Calculated properties

At the HSE12s level, a sheet of InGa2TeSe2 (space group Cm) (1 layer) shows a calculated band gap of 2.06 eV.
At the DFT (r2SCAN) level, an intermetallic Ti$_{4}$Nb$_{4}$Ir(110) slab (space group I4/mmm) (13.6 Å film) shows a calculated band gap of 0.00 eV.
At the DFT (PBEsol) level, the (100) surface of TiV$_{2}$N (titanium vanadium nitride) (space group P4/nmm) (6.0 Å film) shows a calculated band gap of 0.00 eV.
According to hybrid DFT (HSE06), IrAg2NiAl4 (space group Fmm2) has a calculated band gap of 0.00 eV.
According to HISS, the (101) surface of AuGaSe$_{2}$ (gold gallium selenide) (space group I-42m) (10.3 Å film) has a calculated band gap of 2.92 eV.
According to DFT (r2SCAN), the (11-20) surface of HgZn$_{2}$Te$_{3}$ (mercury zinc telluride) (space group P3m1) (4.4 Å film) has a calculated band gap of 2.13 eV.
According to HISS, an intermetallic PtAu$_{4}$Ag(010) slab (space group Cmc2$_{1}$) (14.8 Å film) has a calculated band gap of 0.00 eV.
According to hybrid DFT (HSE06), a zinc metasilicate(11-20) slab (space group R3m) (6.3 Å film) has a calculated band gap of 4.56 eV.
At the HSEsol+SOC level, the (101) surface of LaZnPO (space group P4/nmm) (3.6 Å film) shows a calculated band gap of 2.60 eV. When bulk LaZnPO (P4/nmm) is measured, the band gap is 1.5 eV (approximate).
At the HSE12s+SOC level, a (100)-oriented slab of SrScP (strontium scandium phosphide) (about 10 Å thick (on the ordered crystal's own axes), with Y for the outermost Sc) shows a calculated band gap of 0.00 eV.
According to DFT (r2SCAN), TaNb3Ru5Co (space group Cm) has a calculated band gap of 0.00 eV.
According to DFT (LDA), an intermetallic YZr$_{4}$Ru$_{5}$(101) slab (space group P4/mmm) (9.6 Å film) has a calculated band gap of 0.00 eV.